With DFT-r2SCAN, we obtain for an O atom (bonded to 2 In and 2 Ga; 2.84 Å from the defect) at an O vacancy holding one H (charge -1; as H on metal; the missing O was bonded to 3 In; nearest metals In at 1.9 Å, In at 1.9 Å, In at 2.0 Å, Zn at 2.9 Å and Ga at 3.5 Å) in amorphous phase of InGaZnO$_4$ (3 K/ps quench) (remark: such values missed their lab check; a learned potential made the glass; metals trap two of the electrons, and in HSE06 such forms are almost never as stable as charge +1; includes a lasting rearrangement of the glass) a ¹⁷O quadrupolar coupling constant C_Q of -3.80 MHz and a quadrupolar asymmetry parameter η$_Q$ of 0.32.